First-principles data

According to a mean-field microkinetic model on RPBE//rev-vdW-DF2 (worse than guessing on published processes), thermal ALD of TiAl on Al-terminated γ-TiAl(110) from Ti(C6H6)2, then Al(CH3)2Cl, then H2 (doses: 10 Pa for 2 s then 100 Pa for 10 s then 100 Pa for 10 s, with 5 s purges) (remark: this model missed its lab check; the model has no sink for the precursor's carbon, so any that stays limits growth; saturation is unsure, as dense layers rebuild the surface; no growth of TiAl, with solid TiC favoured; that may be false, as this functional puts deposition too far uphill; not yet steady) has a net Al growth per cycle (200 °C) of 0.032 atoms/nm² and a net Ti growth per cycle (200 °C) of 0.00 atoms/nm².